Computed values

Crystal  Symmetry  System  Method  Strain along the (001) plane normal [%]
ThCr2Si2-type GdIr2Si2  -  -1% biaxial strain in the (001) plane  PBEsol  0.690
chalcopyrite CuTlTe2  -  -1% biaxial strain in the (001) plane  r2SCAN  1.219
Si4C3Ge  Pmm2  +2% biaxial strain in the (001) plane  r2SCAN  -1.539
Pd8TeS  P-4  -2.4% biaxial strain in the (001) plane  r2SCAN  3.933
ordered In0.75Ga0.25N  I-42m  +1% biaxial strain in the (001) plane  r2SCAN  -1.317
indium aluminum nitride (In2AlN3)  I-4m2  +1.5% biaxial strain in the (001) plane  r2SCAN  -1.927
stannite Cu2HgSnS4  -  -0.75% biaxial strain in the (001) plane  r2SCAN  1.025
MoSbBi  I4/mmm  +1.5% biaxial strain in the (001) plane  r²SCAN+D3(BJ)  -2.008